Simulation summary

## Zr2TiCo2Si3 (space group Cmc21)
HSE results
density of states within about 0.4 eV of the Fermi energy: 0.504 states/eV per atom
alloy formation enthalpy from the Cmcm parent compounds Zr₃Co₂Si₃ and Ti₃Co₂Si₃: 18.83 meV per atom

## orthorhombic Ti₄Ni₂P₃ (space group Amm2)
r²SCAN results
cell parameter a: 3.460 Å
b: 10.77 Å
lattice parameter c: 6.315 Å
crystal density: 5.668 g/cc
mean nearest-neighbor separation: 2.395 Å
minimum nearest-neighbour distance: 2.302 Å

## monoclinic Pd₅Au₂Zn₂(100) (space group C2/m), slab thickness = 11.2 Å
GGA-PBEsol results
E_surf: 1.6 J m-2

## cubic NbCo₄Ni (space group F-43m), W dopant on a Nb site, 1/4 substitution
mBEEF results
density of states within about 0.4 eV of the Fermi energy: 0.954 states/eV per atom
spin polarisation in the vicinity of the Fermi level: -51.91 %
total spin moment per cell: 23.29 μ_B
largest single-site spin moment (m_max): 1.690 μ_B

## monoclinic cesium tetrafluoroarsenite (space group C2)
HSE results
cell parameter a: 8.561 Å
b: 5.029 Å
lattice parameter c: 6.865 Å
crystal density: 3.495 g/cc
mean nearest-neighbor separation: 2.031 Å
conventional unit cell angle β: 114.2 deg

## Rh2NiAl (space group Fm-3m)
DFT-LDA results
net spin moment: 0.4 μ_B/atom

## triclinic MnBi₂Te₄ (space group P-1), neutral Bi antisite on the Te site (site 3 of 4), vs. pure elements, 28 atoms/cell
HSE results
remark: not the ground state; doubtful: it includes the strain energy of another functional's geometry
defect formation energy: 1.3 eV

## CaAuCuGe2 (space group I-4m2), (100) surface, 10.6 Å film
r²SCAN results
E_surf: 1.0 J m-2

## scheelite-type barium tungsten oxide(001) (space group I4₁/a), slab thickness = 12.5 Å
r²SCAN results
mean nearest-neighbor separation: 1.948 Å
vertical distance between the film's topmost and bottommost nuclei: 11.28 Å
minimum nearest-neighbour distance: 1.776 Å

## AgCoF4 (space group Cmmm)
r²SCAN results
remark: not the ground state
E_f: -1.9 eV per atom

## monoclinic Mg₂CdZnO₄ (space group Pm), neutral O-site vacancy (site 6 of 8), vs. pure elements, 64 atoms/cell
GGA-PBEsol results
defect formation energy: 4.4 eV

## tetragonal lithium aluminum diselenide(110) (space group I-42d), slab thickness = 8.3 Å
GGA-PBEsol results
E_surf: 0.5 J m-2

## tetragonal Ti₃Mo₂Al (space group P4/mmm)
EAM (force field) results
remark: doubtful: it relaxed to a cell whose proportions differ from the given one's by over 8%
volume per atom: 17 Å³/atom

## rhombohedral Zn₅SSe₃Te(11-20) (space group R3m), slab thickness = 4.0 Å
PBEsol+D3(BJ) results
EA: 3.0 eV

## In2AlAs3 (space group P-3m1)
HSE results
remark: doubtful
density of states within about 0.4 eV of the Fermi energy: 0.383 states/eV per atom

## scheelite-type strontium chromate(VI), (001) slab, slab thickness = 12.3 Å
GGA-PBEsol results
E_surf: 0.4 J m-2